DFT results

* bare Ru(0001) slab, intact adsorbed SiMe3(OEt), coverage 0.99 per nm²: r²SCAN on r²SCAN+rVV10 geometries (remark: at best metastable, as a reacted form is lower) Φ (with adsorbate) 3.60 eV
* clean RuAl(110) surface, reacted BuSH (split into C4H9S (on Ru) and H (on Ru)), coverage 1.00 per nm²: r²SCAN on r²SCAN+rVV10 geometries (remark: other products may be lower) Φ (with adsorbate) 4.07 eV
* bare Ir(111) slab, intact adsorbed O2, coverage 0.98 per nm²: r²SCAN on r²SCAN+rVV10 geometries Φ (with adsorbate) 5.80 eV
* bare CoSi2(111), ending in a Si-Co-Si trilayer, intact adsorbed SOCl2, coverage 0.91 per nm²: r²SCAN on r²SCAN+rVV10 geometries (remark: at best metastable, as a reacted form is lower) Φ (with adsorbate) 5.64 eV
* O-terminated TiN(111) (1 ML of O on the sites of the next N layer, with H on one third of the O atoms), intact adsorbed benzaldehyde, coverage 1.08 per nm²: r²SCAN on r²SCAN+rVV10 geometries (remark: an idealized termination; a bond of the surface opens) Φ (with adsorbate) 4.29 eV
* bare Mo(110) slab, reacted Br2 (split into 2 × Br (on Mo)), coverage 0.89 per nm²: r²SCAN on r²SCAN+rVV10 geometries (remark: other products may be lower) Φ (with adsorbate) 4.45 eV
* bare Cu(111) slab, adsorbed product of the step Ti(NMe2)4 → Ti(NMe2)3* + NMe2*, coverage 1.14 per nm²: r²SCAN on r²SCAN+rVV10 geometries (remark: the product may have lower forms) Φ (with adsorbate) 3.28 eV
* bare Rh(111) slab, intact adsorbed BMe3, coverage 1.01 per nm²: r²SCAN on r²SCAN+rVV10 geometries Φ (with adsorbate) 4.33 eV
* clean NiAl(110) surface, intact adsorbed pyridine, coverage 1.08 per nm²: r²SCAN on r²SCAN+rVV10 geometries Φ (with adsorbate) 3.09 eV
* bare W(110) slab, intact adsorbed Hf(OMe)4, coverage 0.88 per nm²: r²SCAN on r²SCAN+rVV10 geometries Φ (with adsorbate) 3.74 eV
* clean NiSi(010) slab (Miller indices referred to the Pnma cell with b shortest), adsorbed atomic Br, coverage 0.89 per nm²: r²SCAN on r²SCAN+rVV10 geometries (remark: the thin slab distorts; the surface is metastable, as it has a lower form) Φ (with adsorbate) 4.91 eV
* clean C54-TiSi2(001) slab, intact adsorbed CHF3, coverage 0.64 per nm²: r²SCAN on r²SCAN+rVV10 geometries (remark: the thin slab distorts; the surface is metastable, as it has a lower form) Φ (with adsorbate) 3.69 eV
* bare, distorted (100) surface of cubic TaN, intact adsorbed acetylacetone (enol), coverage 0.65 per nm²: r²SCAN on r²SCAN+rVV10 geometries (remark: the thin slab distorts; the surface is metastable, as it has a lower form; at best metastable, as a reacted form is lower) Φ (with adsorbate) 3.20 eV
* bare Al(111) slab, intact adsorbed SiMe3(NMe2), coverage 0.91 per nm²: r²SCAN on r²SCAN+rVV10 geometries Φ (with adsorbate) 2.86 eV